DFT results

crystal & symmetry & system & theory & remark & ΔE_f [eV/atom] \\
\hline
Lu6Se5 & C2/m & - & r²SCAN & - & -1.6 \\
HgZn3S4 & Amm2 & ordered Imm2 structure & LDA & doubtful: it includes the strain energy of another functional's geometry & -0.7 \\